First-principles data

r2SCAN predicts that Co diffusion along the Σ5(310)[001] STGB in fcc Ir (remark: this method missed its lab check) has a migration barrier of the Co interstitial or interstitialcy (along [001]) of 1.42 eV and a migration barrier of the Co interstitial or interstitialcy (along [1-30]) of 1.72 eV.

RPBE predicts that Co diffusion along the Σ27 (115)[1-10] symmetric tilt grain boundary in fcc Cu (remark: the same calculation in r2SCAN missed its lab check; may depend on the cell's width) has a migration barrier of the Co interstitial or interstitialcy (along [55-2]) of 0.71 eV.